DFT results

SnRuZr (space group P-62m), on the lattice of ZrRuAl | revTPSS | net magnetization: 0.06 Bohr magnetons per atom
Co4NiTa (space group F-43m) | r²SCAN | cell volume per atom: 11.9 Å^3/atom
ordered CuIn0.5Al0.5SSe (space group P1) | HISS | lowest optical phonon frequency at Γ (imaginary shown as negative): 69.84 cm⁻¹
MoNaCl6 (space group R-3), +3% uniaxial strain along [0001], other dimensions held | OFR2 | density of states N(E) averaged over approximately EF ± 0.2 eV: 0.658 states/eV per atom | spin polarization P close to the Fermi level: 99.98 % | maximum spin magnetic moment on a single atom: 0.890 μ_B | energy difference ΔE with respect to the unstrained lattice: 0.451 meV/atom | applied uniaxial stress (σ > 0 for tension): 0.805 GPa
ScAcAg2Se4 (space group P2/m) | r²SCAN | mean bond length at the Ag site for 6-fold coordination: 2.969 Å
PbMn2 (space group P63/mmc) | r²SCAN (remark: doubtful) | cell volume per atom: 19.2 Å^3/atom
Ti2ZnAl (space group P4/mmm) | HSE | calculated band gap: 0.00 eV
Fe2ErSi2 (space group I4/mmm), +1% biaxial strain in the (001) plane | r²SCAN (remark: doubtful: the cell isn't fully relaxed) | net magnetization: 0.96 Bohr magnetons per atom
AgCaAs (space group I4/mmm), on the lattice of CaLiAs | HSE | density of states N(E) averaged over approximately EF ± 0.2 eV: 0.245 states/eV per atom
Ru3As7P5 (space group P1) | HSE | mean bond length at the As site for 4-fold coordination: 2.406 Å
Bi3GaAl2Rb3H3 (space group R3), +3% uniaxial strain along [1-100] | HSE | calculated band gap: 0.66 eV
ordered Sc0.25In0.25Al0.5N (space group R-3m), -3.6% biaxial strain in the (0001) plane, other dimensions held | LDA | calculated minimum direct band gap: 2.014 eV
TaW4 (space group P-1) | GGA-PBEsol | cell volume per atom: 16.0 Å^3/atom
Al3PtRu2 (space group Cmmm) | PET-OMAD-S (machine-learned potential) | cell volume per atom: 13.4 Å^3/atom
RbSnP (space group R3m) | MVS | electron band mass: 0.39 m0
gamma-Nb4N3 | HISS | density of states N(E) averaged over approximately EF ± 0.2 eV: 0.246 states/eV per atom